Simulation summary

Within HSE06 on r2SCAN geometries, a Zn atom (with a share of the trapped electrons; neighbours O at 1.96, 1.98 and 2.18 Å; nearest metal In at 2.78 Å; 4.15 Å from the defect) at interstitial H (charge -1; as a hydroxyl; nearest metals Zn at 2.4 Å, Ga at 2.5 Å, Ga at 2.7 Å, Zn at 2.9 Å and Zn at 2.9 Å) in glassy InGaZnO4 (remark: such values missed their lab check; a learned potential made the glass; it may ionize in a larger cell; metals trap two of the electrons, and in HSE06 such forms are almost never as stable as charge +1) is found to have a ⁶⁷Zn quadrupolar coupling constant C_Q of 24.2 MHz and an EFG asymmetry parameter η of 0.45.